Simulation summary

- β-Si3N4 (P63/m), interstitial O, charge +1, spin 1/2, about C1 symmetry, nucleus: N with 3 Si at 1.71 to 1.75 Å, 2.7 Å from the atom with the most spin: hybrid DFT (HSE06) isotropic ¹⁴N hfcc 5.29 MHz, dipolar hyperfine coupling T of ¹⁴N (A∥ = A_iso + 2T) 2.14 MHz, ¹⁴N quadrupole coupling constant e²qQ/h -2.21 MHz, quadrupole asymmetry parameter 0.24, spin-up minus spin-down electron count in the atom's Voronoi cell 0.036 electrons, l = 0 projected spin population in the atom's PAW sphere 0.002 electrons
- wurtzite GaN, N antisite on the Ga site, charge +3, spin 1/2, about Cs symmetry, nucleus: N with 4 Ga at 1.93 to 1.96 Å, 2.98 Å from the atom with the most spin, mean of 2 alike: r2SCAN on HSE06 geometries (remark: in a test radical the isotropic part was over 25% off the all-electron value) isotropic ¹⁴N hfcc 5.05 MHz, dipolar hyperfine coupling T of ¹⁴N (A∥ = A_iso + 2T) 2.75 MHz